DFT results

beta-GaS [P63/mmc], Se substituting for S, 1 in 16 by PBEsol+D3 → substitution energy E_sub 0.38 eV
NbRu3 [P4/mmm], Cu substituting for Ru (site 2 of 2), under -1.6% of biaxial strain in the (001) plane, 1 in 24 by DFT-PBEsol → substitution energy E_sub 0.08 eV
hausmannite (Mn₃O₄), S substitutional on O, substitution level 1/16 by DFT-PBE (remark: not the ground state) → substitution energy E_sub 2.56 eV
L12 NbCo₃, Ta substitutional on Nb, substitution level 1/8 by PET-OMAD-S (machine-learned potential) → substitution energy E_sub -0.30 eV
trigonal In₆PAs₃Sb₂ [P3m1], Sn substitutional on In (site 1 of 6), substitution level 1/18 by DFT-PBE (remark: doubtful) → substitution energy E_sub 0.48 eV
rhombohedral ordered CdS₀.₅Se₀.₅ [R3m], Br substitutional on S, biaxially strained by +0.5% in the (0001) plane ({111} in cubic notation), substituted fraction 1/7 by DFT-PBE (remark: doubtful: it includes the strain energy of another functional's geometry) → substitution energy E_sub 0.60 eV
rhombohedral InGaZnO₄ [R3m], N substitutional on O (next to 1 Ga and 3 Zn), substitution level 1/16 by SevenNet-l3i5 (machine-learned potential) → substitution energy E_sub 4.34 eV
triclinic ordered Si₀.₅Ge₀.₅ [P1̄], Co substitutional on Si (next to 1 Ge and 3 Si), substitution level 1/16 by SevenNet-l3i5 (machine-learned potential) → substitution energy E_sub 0.90 eV
orthorhombic ordered Ge₀.₁₂₅Si₀.₈₇₅ [Amm2], Bi substitutional on Ge, substitution level 1/4 by DFT-PBEsol (remark: doubtful) → substitution energy E_sub 1.42 eV
A15 V₃Ge, Al substitutional on Ge, substitution level 1/8 by PET-MAD-S 1.6 (machine-learned potential) → substitution energy E_sub 0.77 eV
MgCdZnO3 [P21/m], Au substituting for Cd, 1 in 4 by PBEsol+D3(BJ) (remark: doubtful: it includes the strain energy of another functional's geometry) → substitution energy E_sub 3.29 eV
tetragonal ordered W₀.₇₅Mo₀.₂₅O₃ [P4], Nb substitutional on W (site 1 of 3), substitution level 1/6 by DFT-PBEsol (remark: doubtful) → substitution energy E_sub 0.37 eV
anti-Ruddlesden-Popper Ca₄P₂O, Cl substitutional on O, substitution level 1/5 by DFT-r2SCAN (remark: doubtful) → substitution energy E_sub 5.35 eV
rhombohedral ordered PbS₀.₅Se₀.₅ [R3̄m], Te substitutional on Se, substitution level 1/7 by r2SCAN+rVV10 (remark: doubtful: it includes the strain energy of another functional's geometry) → substitution energy E_sub 0.53 eV
rock-salt KCl, Na substitutional on K, substitution level 1/16 by MACE-MPA-0 (machine-learned potential) → substitution energy E_sub 0.48 eV
Cu [Fm-3m], Co substituting for Cu, 1 in 27 by optB88-vdW (remark: doubtful: it includes the strain energy of another functional's geometry) → substitution energy E_sub 0.51 eV
orthorhombic TiO₂ [Cmmm], vanadium substitutional on Ti (site 2 of 2), 1-in-8 doping, with +3% equibiaxial strain parallel to (110) by DFT (LDA) → substitution energy E_sub 2.55 eV
FeSi-type RuSi [P2₁3], As substitutional on Si, substitution level 1/16 by MACE-MPA-0 (machine-learned potential) → substitution energy E_sub 1.19 eV
trigonal TaNb₂C₃ [P3̄m1], W substitutional on Nb, substitution level 1/8 by DFT-r2SCAN → substitution energy E_sub 1.84 eV
Mg2GeSiN4 [Pc], C substituting for N (site 2 of 4), 1 in 16 by revTPSS (remark: doubtful: it includes the strain energy of another functional's geometry) → substitution energy E_sub 3.41 eV
hexagonal Si₂CGe [P6₃mc], P substitutional on C, substitution level 1/8 by DFT-PBE → substitution energy E_sub -0.77 eV
CoCdSb2S2 [Pm], P substituting for S (next to 2 Cd, 1 Co and 1 Sb), 1 in 8 by PET-OMat-S (machine-learned potential) → substitution energy E_sub 0.72 eV
SrHfSb2Te2 [P4mm], Sn substituting for Sb, 1 in 8 by DFT-r2SCAN → substitution energy E_sub 0.42 eV
trigonal GeSi₃C₃Sn [P3m1], P substitutional on Si (next to 1 C), substitution level 1/12 by PBE+D3 (remark: doubtful: it includes the strain energy of another functional's geometry) → substitution energy E_sub 0.26 eV